First-principles data

compound  symmetry  system  method  remark  minimum eigenvalue of ΔPij = Pij(saddle) − ⟨Pij(ground state)⟩, averaged over orientations, P being the elastic dipole tensor (positive for expansion) [eV]  middle eigenvalue of ΔP = P_saddle − ⟨P_ground state⟩, with ⟨ ⟩ the average over orientations (positive for lattice expansion) [eV]  largest principal value of the saddle-point elastic dipole tensor relative to the orientationally averaged ground-state dipole tensor (positive for lattice expansion) [eV]
Ru  -  vacancy-assisted diffusion of substitutional Ga on Ru sites, path: the lowest for long-range travel  GGA-PBEsol  a rival form or path lies close; this method missed its lab check  -1.7  3.6  10.7
bcc Ta  -  vacancy-assisted diffusion of substitutional Si on Ta sites, path: the lowest for long-range travel  GGA-PBEsol  a rival form or path lies close; this method missed its lab check  -3.6  2.4  3.3
GaP  -  vacancy-assisted diffusion of substitutional Al on Ga sites, path: the lowest for long-range travel, charge -3  HSE06  a rival form or path lies close; not checked against measurements  -4.2  -1.2  5.3
monoclinic HfZrO4  Pc, #7  interstitial Si diffusion, an ordered alloy, path: the lowest for long-range travel along one line, charge +4  r²SCAN  a rival form or path lies close; not checked against measurements  -14.6  -6.9  9.1